Computed values

| Crystal | Space group | System | Method | Remark | Result |
|---|---|---|---|---|---|
| bromine incorporated at one Al lattice site 2.9 Å beneath the NiAl(100) surface (Al-terminated) | - | - | BEEF-vdW on rescaled rev-vdW-DF2 geometries | the same calculation in rev-vdW-DF2 missed its lab check on pure metals; run without spin, though it may be magnetic | E_segr from a like site at 5.7 Å depth to this site (negative if exothermic) -0.34 eV |
| substitutional Pd at the Co site 3.0 Å below the Co/Si-terminated CoSi(100) surface | - | - | r2SCAN+rVV10 on rescaled rev-vdW-DF2 geometries | the same calculation in rev-vdW-DF2 missed its lab check on pure metals; the slab may have a lower magnetic state | E_segr from a like site at 4.3 Å depth to this site (negative if exothermic) -0.15 eV |
| Hf in place of one Sc atom in the top plane of the Sc-terminated ScSi(010) surface | - | axes c < a < b | BEEF-vdW on rescaled rev-vdW-DF2 geometries | the same calculation in rev-vdW-DF2 missed its lab check on pure metals; run without spin, though it may be magnetic; reference state: run without spin, though it may be magnetic | E_segr from a like site at 4.8 Å depth to this site (negative if exothermic) 0.78 eV |
| H in place of one Si atom 3.1 Å below the Ni-terminated δ-Ni2Si(100) surface | - | axes b < a < c, H sits at the side of the vacancy, whose formation is included | BEEF-vdW on rescaled rev-vdW-DF2 geometries | the same calculation in rev-vdW-DF2 missed its lab check on pure metals | E_segr from a like site at 3.5 Å depth to this site (negative if exothermic) 0.25 eV |
| Ti | P63/mmc | Ru on Ti's site at the top of the slip by 1/3[-12-10] on (10-10) | DFT-r2SCAN | not checked against measurements; a lower structure may be missing; this method probably overstates the magnetism | E_seg at the site nearest the fault plane, negative for binding -0.373 eV; ΔE_seg (most favorable site near the fault, negative = segregation favored) -0.656 eV |
| osmium | P6₃/mmc | Au substituting for Os at the I2 intrinsic stacking fault on (0001) | PBEsol on r2SCAN geometries | not checked against measurements; the reference site may not be converged | E_seg at the site nearest the fault plane, negative for binding -0.740 eV |
| platinum | Fm3̄m | H interstitial at the (111) coherent twin boundary | RPBE on r2SCAN geometries | not checked against measurements | segregation energy for the most stable site in the planar fault, with negative values meaning binding -0.058 eV |
| cadmium selenide | P6₃mc | Cl substituting for Se at the I2 intrinsic stacking fault on (0001), charge state +1 | HSE06 on r2SCAN geometries (VASP) | not checked against measurements; uncertain by about 0.01 eV from the potential step across the fault | dopant segregation energy at the site closest to the fault plane, taken from the side of the polar fault with the lower dopant energy, negative values meaning segregation is favored 0.027 eV; minimum segregation energy over sites near the planar fault, for the side of the polar fault on which the defect has the lower energy, negative if bound to the fault -0.003 eV |
| Hf | P63/mmc | interstitial F at the I2 stacking fault on (0001) | RPBE on r2SCAN geometries | not checked against measurements | segregation energy for the most stable site in the planar fault, with negative values meaning binding -0.167 eV |